[DFT-PBEsol] SrNi2Ge2 in I4/mmm, (100) surface, 4.2 Å film: density of states within about 0.2 eV of the Fermi level = 0.611 states/eV per atom
[DFT-r2SCAN] CrIBr2, two-dimensional structure: electron affinity = 4.53 eV
[PBE+D3(BJ)] ordered Sb2Se1.5Te1.5 in P1, no. 1, neutral antisite Se on the Te sublattice (SeTe) (site 3 of 3), 30-atom simulation cell, with respect to the elemental phases (remark: doubtful: it includes the strain energy of another functional's geometry): formation energy = -0.04 eV
[DFT (LDA)] TiTaAl4 in Amm2, (010) surface, 3.9 Å film: density of states within about 0.2 eV of the Fermi level = 0.738 states/eV per atom
[GFN1-xTB (tight binding)] ordered Ge0.4Si0.6 in R3m, no. 160, neutral antisite Si on the Ge sublattice (SiGe) (site 1 of 4), 40-site supercell: calculated widest gap near the Fermi level = 0.327 eV, calculated gap between filled and empty levels = 0.327 eV
[PBEsol+D3(BJ)] Na4SiGeSO5 in Cm, no. 8: electron effective mass = 0.43 m_e
[DFT-PBE] (100)-oriented theta-Al2O3 surface, thickness t = 11.6 Å: mean distance to the nearest neighbour = 1.807 Å, distance between the film's outermost nuclei = 9.747 Å, shortest distance between two atoms = 1.770 Å
[DFT-PBEsol] SnSe, two-dimensional structure: electron affinity = 3.49 eV